[r²SCAN+rVV10 shifted to the HSE06 gap] C₁₇H₁₁CoN₃O₄ (Pc, monoclinic): refractive index at 589 nm for light polarized at 4° to a = 1.71, refractive index nb at 589 nm = 1.88, refractive index (589 nm, nearly ⊥ ab plane) = 1.95
[r²SCAN+U shifted to the HSE06 gap] Co₃O₆Pa (P1̄, triclinic): refractive index at 589 nm for light polarized at 26° to a = 1.91, n(589 nm) at 50° from c = 2.18, n(589 nm) at 18° from the b axis = 2.28
[r²SCAN shifted to the HSE06 gap] Np₄S₁₀U (I4/m, tetragonal): no(589 nm) = 3.68, refractive index along the c axis at 589 nm = 3.85
[r²SCAN shifted to the HSE06 gap] Cs3Zn2PaO6 (P-3m1): no(589 nm) = 1.86, refractive index along the c axis at 589 nm = 1.83
[r²SCAN shifted to the HSE06 gap] KNp₃O₁₂Tl₂ (R3̄m, rhombohedral): no(589 nm) = 2.42, refractive index along the c axis at 589 nm = 2.24
[r²SCAN shifted to the HSE06 gap] LaMnN₃ (Cmcm, orthorhombic): na(589 nm) = 2.00, refractive index nb at 589 nm = 4.24, refractive index along the c axis at 589 nm = 3.87
[r²SCAN+rVV10 shifted to the HSE06 gap] AlGaHgSe₂Te₂ (C2, monoclinic): na(589 nm) = 3.10, refractive index nb at 589 nm = 3.32, refractive index along c* at a wavelength of 589 nm = 3.46
[r²SCAN+U+rVV10 shifted to the HSE06 gap] AgBr₄FeTl (I4̄, tetragonal): no(589 nm) = 2.03, refractive index along the c axis at 589 nm = 1.88
[r²SCAN+rVV10 shifted to the HSE06 gap] Ba2SrB2S6 (C2/m): n(589 nm) at 8° from c = 2.03, refractive index nb at 589 nm = 2.29, refractive index at 589 nm for light polarized almost perpendicular to the bc plane = 2.32
[r²SCAN+rVV10 shifted to the HSE06 gap] Br₄CsPa (C2/m, monoclinic): refractive index at 589 nm for light polarized at 25° to a = 1.99, refractive index nb at 589 nm = 2.00, n(589 nm) at 10° from c = 2.01
[r²SCAN+U shifted to the HSE06 gap] CoF₆KSc (P312, trigonal): no(589 nm) = 1.45, refractive index along the c axis at 589 nm = 1.42
[r²SCAN shifted to the HSE06 gap] Ra₂AlCmO₅ (P2₁/m, monoclinic): refractive index at 589 nm for light polarized at 53° to a = 1.94, refractive index nb at 589 nm = 1.96, n(589 nm) at 25° from c = 1.98
[r²SCAN+rVV10 shifted to the HSE06 gap] Ce₂MnRb₂Se₆ (C2/m, monoclinic): refractive index nb at 589 nm = 2.10, refractive index at 589 nm normal to the bc plane = 2.29, refractive index along the c axis at 589 nm = 2.36
[r²SCAN+U shifted to the HSE06 gap] VO2 (Pbca): na(589 nm) = 2.78, refractive index nb at 589 nm = 3.29, refractive index along the c axis at 589 nm = 3.31; vs observed: VO2 (P21/c): refractive index 2.76 (at 3400 nm)
[r²SCAN+rVV10 shifted to the HSE06 gap] AlBi₂Cs₂Na (Ibam, orthorhombic): na(589 nm) = 3.61, refractive index nb at 589 nm = 3.39, refractive index along the c axis at 589 nm = 3.82
[r²SCAN shifted to the HSE06 gap] AgS₃SbSr (P2₁/m, monoclinic): refractive index (589 nm, nearly ⊥ ab plane) = 3.10, refractive index at 589 nm for light polarized at 8° to a = 3.24, refractive index nb at 589 nm = 3.38
[r²SCAN+rVV10 shifted to the HSE06 gap] Br₅Hg₂I₄Tl₅ (I4/mcm, tetragonal): no(589 nm) = 2.51, refractive index along the c axis at 589 nm = 2.55
[r²SCAN+rVV10 shifted to the HSE06 gap] AgBr₄CdCs (P2₁/m, monoclinic): refractive index nb at 589 nm = 1.89, refractive index at 589 nm normal to the bc plane = 1.91, refractive index along the c axis at 589 nm = 1.93
[r²SCAN shifted to the HSE06 gap] I₆MoO₁₈Rb₂ (R3̄, rhombohedral): no(589 nm) = 2.13, refractive index along the c axis at 589 nm = 2.10
[r²SCAN shifted to the HSE06 gap] CdO₆PbY₂ (R3, rhombohedral): no(589 nm) = 2.20, refractive index along the c axis at 589 nm = 2.14
[r²SCAN+rVV10 shifted to the HSE06 gap] AuF₆Ru (C2/m, monoclinic): n(589 nm) at 41° from c = 1.95, refractive index nb at 589 nm = 2.22, refractive index at 589 nm for light polarized at 36° to a = 2.95
[r²SCAN shifted to the HSE06 gap] AgF₆Fr₂ (I4/mmm, tetragonal): no(589 nm) = 1.69, refractive index along the c axis at 589 nm = 1.61
[r²SCAN+U shifted to the HSE06 gap] MgMn₄O₈ (Imm2, orthorhombic): na(589 nm) = 2.46, refractive index nb at 589 nm = 2.39, refractive index along the c axis at 589 nm = 2.29
[r²SCAN+rVV10 shifted to the HSE06 gap] AsSe₂ (C2, monoclinic): refractive index along c* at a wavelength of 589 nm = 3.31, refractive index nb at 589 nm = 4.04, na(589 nm) = 4.29
[r²SCAN+rVV10 shifted to the HSE06 gap] Cs2LiInCl6 (R-3m): no(589 nm) = 1.76, refractive index along the c axis at 589 nm = 1.77
[r²SCAN+rVV10 shifted to the HSE06 gap] Rb₃Se₆Sr₂U (C2/m, monoclinic): refractive index along c* at a wavelength of 589 nm = 2.28, refractive index nb at 589 nm = 2.38, na(589 nm) = 2.38
[r²SCAN+rVV10 shifted to the HSE06 gap] C₁₂H₃₀N₄O₄ (P1̄, triclinic): n(589 nm) at 29° from c = 1.54, refractive index at 589 nm for light polarized at 20° to a = 1.62, n(589 nm) at 49° from the b axis = 1.63
[r²SCAN shifted to the HSE06 gap with spin–orbit coupling] Ba2Bi2Se5 (P-3m1): no(589 nm) = 3.83, refractive index along the c axis at 589 nm = 3.62
[r²SCAN+rVV10 shifted to the HSE06 gap] Ag₂Bi₂NpS₆ (C2/m, monoclinic): n(589 nm) at 38° from c = 3.29, refractive index nb at 589 nm = 3.61, refractive index at 589 nm for light polarized at 18° to a = 4.05
[r²SCAN+rVV10 shifted to the HSE06 gap] Ac₂LaRb₃Te₆ (C2/m, monoclinic): refractive index along c* at a wavelength of 589 nm = 2.44, refractive index nb at 589 nm = 2.63, na(589 nm) = 2.63
[r²SCAN+U shifted to the HSE06 gap] La₃MoO₇ (P2₁2₁2₁, orthorhombic): na(589 nm) = 2.30, refractive index nb at 589 nm = 2.31, refractive index along the c axis at 589 nm = 2.41
[r²SCAN shifted to the HSE06 gap] Cu₂F₈NaYb (I422, tetragonal): no(589 nm) = 1.49, refractive index along the c axis at 589 nm = 1.52